DFT results

With HSE06, we obtain for a (001) thin film of La$_3$Y$_2$Au$_3$ (about 11 Å thick (on the ordered crystal's own axes), with Gd for the outermost Y) a mean density of states in a window of roughly ±0.2 eV centred on E$_F$ of 0.810 states/eV per atom, a near-E$_F$ spin polarization of 38.67 % and a largest atomic spin magnetic moment of 7.421 μ_B. With HSE06, we obtain for ZnTe(010) surface in Pmmn, no. 59 (13.2 Å film) an E$_{vac}$ − E$_{CBM}$ of 3.1 eV. Measurements on ZnTe (F-43m) find an electron affinity of 3.5 eV (approximate value). With PET-OMat-S (machine-learned potential), we obtain for NaAgIn2Te4 in I-42m a bulk modulus of 28 GPa. With r²SCAN+rVV10, we obtain for a sheet of CrMnSe4 in P2/m (2 layers) an E$_{vac}$ − E$_F$ of 5.9 eV. Calculations on As substituting for S (site 2 of 2) in ScBi3S6 in R-3 (1 in 24) with GGA-PBEsol yield a total magnetization of the cell of 1 μ_B and a largest atomic spin magnetic moment of 0.307 μ_B. Calculations on CsCNSe(100) surface in Pnma, no. 62 (8.1 Å film) with GGA-PBEsol yield a valence band maximum below the vacuum level of 5.3 eV. Calculations on ZrGe$_2$N$_4$ in Cc, no. 9 with r²SCAN (remark: doubtful: two programs disagree under PBEsol) yield a ΔH$_f$ of -0.6 eV per atom. With MACE-MPA-0 (machine-learned potential), we obtain for SrCaHgP$_2$ in Cmc2$_1$, no. 36 (remark: without LO-TO splitting) a highest-frequency Γ mode without LO–TO splitting of 268 cm-1.